Task: estimate the r2SCAN meta-GGA result for Sc6Ni14PtSi7 in R3m.
Answer: density 6.63 g/cm³, formation energy with respect to competing phases 53 meV/atom, cohesive energy (E_coh) 5.32 eV per atom and density of states at the Fermi energy 0.62 per eV per atom

Task: estimate the r2SCAN meta-GGA result for ErPdGa2 in Cmcm (remark: 4f moments left out).
Answer: net magnetic moment μ 0.00 Bohr magnetons per atom